Computed values

RPBE run on Mg diffusion along the Cu(111)/Ru(0001) coincidence interface, domain matching at 13:12 surface unit cells, 16.1° twist, Ru carrying strains of -2.7% and -2.7% (remark: the same calculation in r2SCAN missed its lab check; an idealized interface) finished: migration energy of the Mg–vacancy pair on Cu sites along [-101] = 0.69 eV, migration energy of the Mg–vacancy pair on Cu sites along [1-21] = 0.69 eV